Calculated properties

Task: estimate the DFT (r2SCAN) result for an In atom (with a share of the trapped electrons; neighbours O at 2.13, 2.14 and 2.29 Å; nearest metal In at 2.92 Å; 2.65 Å from the defect) at interstitial H (charge -1; as a hydroxyl; nearest metals Zn at 2.4 Å, Ga at 2.6 Å, In at 2.6 Å, In at 2.7 Å and Ga at 2.9 Å) in low-density a-InGaZnO4 (ρ = 5.24 g/cm³) (remark: not checked against measurements; a learned potential made the glass; metals trap two of the electrons, and in HSE06 such forms are almost never as stable as charge +1; without the cell's charged background, about 0.2 eV higher per unit of positive charge; with the core hole its sign may differ).
Answer: In 1s binding energy shift in the initial-state approximation, relative to the In mean in the pristine film 0.32 eV and defect-induced initial-state shift in the In 1s binding energy of the same atom 0.71 eV

Task: estimate the hybrid DFT (HSE06) result for interstitial Ar in rutile TiO2 (space group P42/mnm) (remark: the carriers may be the host's own; a lower state may be missing; the guest may have taken a host atom's site; the host's gap is unsure; this method missed its lab check).
Answer: (2+/0) level relative to the valence band maximum 1.83 eV and (2+/0) level's depth below the conduction band minimum 1.58 eV

Task: estimate the ωB97M-V//ωB97X-D3(BJ) result for the gas-phase dissociation PH(NMe2)⁺ → PH + NMe2⁺ (remark: not checked against measurements; a ground state's spin is unsure; the ion is taken intact, though it has a lower isomer).
Answer: E_diss at 0 K 5.18 eV

Q: What does B2GP-PLYP-D3(BJ)//ωB97X-D3(BJ) give for the gas-phase dissociation IrCp(C2H4)(CO) → IrCp(CO) + C2H4 (remark: not checked against measurements; a ground state's spin is unsure)?
A: The bond strength (BDE, 0 K) is 2.88 eV.

Task: estimate the PBE0-D3(BJ)//ωB97X-D3(BJ) result for the gas-phase Ta(CH3)3Cl2···Si2H6 adduct formed prior to ligand exchange to TaH(CH3)3Cl and SiH3SiH2Cl (singlet) (remark: not checked against measurements).
Answer: 298 K enthalpy referenced to the isolated reactants -9.3 kJ mol⁻¹

Task: estimate the ωB97M-V//r²SCAN+rVV10 result for the etch step (*O)Si(CH3)3 + HF(g) → (*O)SiF(CH3)2 + CH4(g) (HF replacing CH3) on α-cristobalite SiO2(101) with 2.4 OSiMe3 and 2.4 OH per nm² (1.63 nm² cell) (remark: not checked against measurements).
Answer: reactant adsorption energy before reaction (negative means binding) -0.36 eV, overall reaction energy, separated reactants to separated products -1.72 eV, E_rxn at the best site found, isolated reactants to isolated products -1.92 eV and reaction energy to the adsorbed products, referenced to the separated reactants, excluding desorption -1.90 eV

Task: estimate the DFT (r2SCAN) result for a Zn atom (bonded to 4 O; to 5 O without the defect; 3.46 Å from the defect) at an O vacancy (charge 0; the missing O was bonded to 4 Zn; nearest metals Zn at 1.4 Å, Zn at 1.9 Å, Zn at 1.9 Å, Ga at 3.3 Å and Zn at 3.5 Å) in amorphous gallium zinc oxide with an atomic Ga:Zn ratio of 1:5 (remark: such values missed their lab check; a learned potential made the glass).
Answer: ⁶⁷Zn quadrupolar coupling constant C_Q 21.0 MHz and asymmetry η_Q of the quadrupole coupling tensor 0.68

Task: estimate the RPBE//rev-vdW-DF2 result for OH adsorbed on N/Ti-terminated TiN(100) (1.07 nm² cell) (remark: not checked against measurements).
Answer: average formation energy per adsorbed species at 0.9 per square nanometre, relative to H2O and H2 in the gas phase -0.67 eV, average formation energy per adsorbed species at 3.7 per square nanometre, relative to H2O and H2 in the gas phase -0.73 eV, average formation energy per adsorbed species at 5.6 per square nanometre, relative to H2O and H2 in the gas phase -0.71 eV, average formation energy per adsorbed species at 7.5 per square nanometre, relative to H2O and H2 in the gas phase -0.69 eV, average formation energy per adsorbed species at 9.3 per square nanometre, relative to H2O and H2 in the gas phase -0.65 eV and average formation energy per adsorbed species at 11.2 per square nanometre, relative to H2O and H2 in the gas phase -0.61 eV

Q: What does B3LYP-D4/C-PCM give for Int2 (Si(OSiH3)3-OSiH3 + HF, Si–O cleavage, SiO2 cluster model, aq.) (3 further explicit waters, etchant at 1 mol/L, associative path; at this point: adduct)?
A: The distance between the central Si and the leaving O is 1.954 Å, the new Si–F bond length is 1.690 Å and the angle of the new bond relative to the bond to the leaving group is 178 degrees.

Task: estimate the DD-PBE0 result for a peroxide O-O bond arising from self-trapping of holes (net charge +2) in the amorphous In2O3 network (on atoms within a few Å of an O site at the top of the valence band, originally bonded to In at 2.05 Å, In at 2.07 Å, In at 2.08 Å) (remark: a learned potential made the glass; not checked against measurements, and a related check on crystals missed; a single hole may be bound too weakly; one site in one model; includes a lasting rearrangement of the glass).
Answer: effective correlation energy U_eff -0.53 eV

Q: What does DFT (PBEsol) give for the silicon self-interstitial in Pt2Si (diplatinum silicide) (space group I4/mmm, tetragonal) (remark: the same calculation in r2SCAN missed its lab check on diffusion in compounds; a lower path may exist)?
A: The activation energy for migration along [001] is 1.57 eV and the E_a of diffusion along [001], formation energy included, stoichiometric material at 300 °C is 4.30 eV.

Q: What does r²SCAN+rVV10 give for a single Mo_ad on Mo-substituted Ta(110) (top-layer Mo atomic fraction 0.25) (remark: not checked against measurements; the added element's arrangement is assumed)?
A: The lowest hopping diffusion barrier is 1.103 eV.